First-principles data

| Crystal | Symmetry | Theory | Electronic permittivity by r2SCAN |
|---|---|---|---|
| Sillén-type BaBiO₂Br | Cmcm, #63 | r2SCAN | 4.15 |